Calculated properties

We ran r2SCAN on La3Rh2Zn (space group P4/mmm) and found that its modulus of elasticity in shear is 11.1 GPa, its E is 31.7 GPa, its Poisson's coefficient ν is 0.43, its theoretical density is 7.90 g cm⁻³, its bulk modulus of elasticity is 69.8 GPa and its A^U is 9.0.